First-principles data

Compound  System  Functional  Remark  Result
surface reaction MoO2I2_ads → MoOI2_ads + O_ads on single-crystal Mo(111)  -  harmonic transition-state theory on rev-vdW-DF2  this method missed its lab check on barriers; a bond is so stretched that an adsorbate may be little more than its pieces; a lower minimum than the products' lies just after the saddle; it probably has a faster way to split  log₁₀(k_−1/s⁻¹), reverse step, per site with θ = 1 for each reacting adsorbate, T = 300 °C 8.5
amorphous In-Ga-Zn-O (In:Ga:Zn = 5:1:6)  O atom (bonded to 1 In and 3 Zn; 2.94 Å from the defect) at an O vacancy holding one H (charge -1; as H on metal; the missing O was bonded to 2 In and 2 Zn; nearest metals Zn at 1.8 Å, In at 2.0 Å, Zn at 2.3 Å, In at 2.7 Å and In at 3.7 Å)  r2SCAN  such values missed their lab check; a learned potential made the glass; it may ionize in a larger cell; metals trap two of the electrons, and in HSE06 such forms are almost never as stable as charge +1  nuclear quadrupole coupling constant C_Q of ¹⁷O -2.02 MHz; EFG asymmetry parameter η 0.80